First-principles data

According to PBE, MnSb$_{2}$F$_{12}$ (P$\bar{1}$) has a formation energy of -2.3 eV/atom.
According to r2SCAN, Ba$_{2}$TeClF$_{2}$ (Cmmm) has a net magnetic moment of 0.0 μB/atom.